First-principles data

GW (G0W0 from PBE) gives tricesium antimonide (space group Fm-3m) (at 2 GPa) a calculated bandgap energy of 1.52 eV. When Cs3Sb (cubic) at ambient pressure is measured, the band gap is 1.6 eV.